First-principles data

With r2SCAN, we obtain for the Ca-In-Ga compound Ca₄InGa (C2/c, monoclinic) an average QTAIM charge of Ca of 1.24 e, an average QTAIM charge of In of -2.93 e and an average QTAIM charge of Ga of -2.01 e.